Computed values

[r²SCAN+U] monoclinic FeP4O12 (C2/c, #15): E_above_hull = 104 meV atom⁻¹, ρ = 2.75 g/cm^3
[DFT-r2SCAN] CuMg2WO6 (P21/c): slope of ln(magnetic moment) vs. ln(volume) = 0.14, bulk modulus −V(∂P/∂V) = 110 GPa